DFT results

SnGaInPt3La3 [Pm], -3% (100) biaxial strain; r²SCAN; volume per atom: 23 A^3/atom
Ti8Co [I4/mmm], at 12 GPa; GFN1-xTB (tight binding); volume per atom: 15 A^3/atom
BaSeP2O8 [C2/m], -1.5% (001) biaxial strain; GGA-PBEsol; volume per atom: 14 A^3/atom
Zn2CdMgO4 [P3m1]; PBEsol+D3(BJ) (remark: doubtful: it includes the strain energy of another functional's geometry); E_form: -1.6 eV per atom
AlBiLa2O6 [I4/m]; r²SCAN; E_form: -2.9 eV per atom
Pd2La2O7 [Fd-3m]; mTASK; hole effective mass (harmonic mean over directions): 1.735 m0
TaMo2S4 [C2/m]; GGA-PBEsol; density of states N(E) averaged over approximately E_F ± 0.2 eV: 0.378 states/eV per atom
Ni3Pd2PtFe4 [P4mm]; r²SCAN (remark: without LO-TO splitting); top zone-centre optical mode: 273 cm^-1
NiCuZr4 [I422]; PET-OMat-S (machine-learned potential); bulk modulus B: 114 GPa
TiSnZr2Te8 [C2/m], +3% (001) biaxial strain; r2SCAN+D3(BJ); computed E_g: 0.0 eV
Y2Cu2Te [P-6m2]; PET-OMat-S (machine-learned potential) (remark: without LO-TO splitting); top zone-centre optical mode: 226 cm^-1
GaMo2C [P-6m2]; r²SCAN; E_form: -0.1 eV per atom